Crystal; Space group; System; Method; Remark; Result
zinc-blende GaSb; -; vanadium at the Ga position; hybrid DFT (HSE06); "an unsure finite-size correction; this method missed its lab check on levels"; emission FWHM at 300 K for hole capture in charge state -1 0.22 eV
InAl3As4; P-43m, No. 215; Pb_Al, ordered alloy; DD-RSH-CAM; this method missed its lab check on levels; emission FWHM at 300 K for hole capture in charge state 0 0.26 eV